First-principles data

Ti incorporated on the Nb sublattice in BNb₂Ru₆ [Fm-3m, No. 225] (1 out of 8) was studied in r²SCAN (remark: doubtful: the average over energy may be far from the value at the Fermi level itself, and can even change the other way), where its electronic DOS in a window of about ±0.4 eV centered on the Fermi energy equals 0.702 states/eV per atom.
Within HSEsol, Ag substituting for Au (site 1 of 4) in Au4In3Sn3 [P3m1] (1 in 12) is found to have an electronic DOS in a window of about ±0.4 eV centered on the Fermi energy of 0.312 states/eV per atom.